Simulation summary

| crystal | space group | method | remark | formation energy referenced to the R-3m phases of Cs2K2ZnSb2 and Cs2K2ZnBi2 [meV atom⁻¹] |
|---|---|---|---|---|
| Cs2K2ZnBiSb | No. 160 | PBEsol+D3(BJ) | doubtful: it includes the strain energy of another functional's geometry | 0.695 |